Task: estimate the DFT-HSE06 result for Be3Ge2SiAs6 (Pna21).
Answer: theoretical min. direct gap 1.54 eV and theoretical band gap with SOC 1.11 eV

Task: estimate the DFT-r2SCAN result for Rh2In2Sn (P-4c2).
Answer: ΔHf -0.40 eV per atom

Task: estimate the DFT-r2SCAN result for MgMo3C3 (Pm-3m).
Answer: compression modulus 274 GPa

Task: estimate the DFT-r2SCAN result for alpha-quartz germanium oxide (P3121).
Answer: mass per unit volume 4.25 g/cc, E_compound − E_competing phases 58 meV/atom and E_coh 4.95 eV per atom
In the lab, it shows a density of 4.28 g/cm³ (hexagonal quartz-like) and a cohesive energy of 4.9094 eV per atom (hexagonal, 0 K).

Task: estimate the DFT-HSE06 result for Ga4Al2O9 (C2/m).
Answer: theoretical min. direct gap 4.91 eV, theoretical band gap with SOC 4.79 eV, mass per unit volume 5.18 g/cc and E_compound − E_competing phases 22 meV/atom

Q: What does r2SCAN+rVV10 give for TiGeSe3 (110) (Fddd)?
A: The surface energy γ is 0.31 J m-2.

Task: estimate the DFT-r2SCAN result for Re10OsC3N2 (P-6m2).
Answer: mass per unit volume 18.86 g/cc, E_compound − E_competing phases 16 meV/atom, E_coh 7.32 eV per atom and density of states at the Fermi level 0.30 per eV per atom

Q: What does HSE06 with spin-orbit coupling where it matters, at 300 K give for Cd2BeSe3 (Cmc21) (carriers: holes)?
A: The hole density-of-states effective mass (HSE06) is 0.67 mₑ.